With PBE, we obtain for rubidium calcium zinc bromide (Rb2CaZnBr6) (#225) a density ρ of 3.735 g/cm³, a mean nearest-neighbour distance of 2.919 Å, an a of 11.04 Å and a mean bond length at the Rb site for 12-fold coordination of 3.903 Å.
Calculations on the SrCaPBr (110) surface (#123) (9.2 Å slab) with r2SCAN yield an electron affinity χ of 2.5 eV.
With r2SCAN, we obtain for the intermetallic ThCoGa4 (110) surface (#63) (8.0 Å slab) a mean nearest-neighbour distance of 2.519 Å, a z_max − z_min of the slab's atomic positions of 6.809 Å and a closest atom–atom distance of 2.368 Å.
With HSE06@PBE, we obtain for the (0001) surface of ilmenite-type MgSnO3 (R-3) (9.4 Å film) an electron affinity χ of 2.7 eV.